We ran DFT-PBEsol on MgAuAgIn in F$\bar{4}$3m and found that its V/N is 18 Å3/atom.